Within SG4, hemusite (Cu6SnMoS8) (+1.8% shear strain between [110] and [001]) is found to have an effective mass of electrons of 0.18 m_e.

Sc3Co2Al4 (#174) (spins ferromagnetic) was studied in optB86b-vdW, where its electronic DOS in a window of about ±0.2 eV centered on the Fermi energy equals 0.675 states/eV per atom, its spin polarization near the Fermi level equals -7.35 % and its maximum local spin moment equals 0.494 Bohr magnetons.

Within vdW-DF2, Ti2RuNi2Pt5 (#123) is found to have an electronic DOS in a window of about ±0.2 eV centered on the Fermi energy of 1.294 states/eV per atom, a spin polarization near the Fermi level of -11.93 % and a maximum local spin moment of 0.251 Bohr magnetons.

Within SG4, Zr6AgAu (#200) is found to have an average volume per atom of 20.5 Å^3/atom.